Calculated properties

[r2SCAN meta-GGA] intermetallic Zr54Os17 (Immm): volume = 20.7 Å³/atom